Computed values

r2SCAN+rVV10 predicts that AsO6Sb3 (P-1, triclinic) has a volume of 16.6 Å³/atom.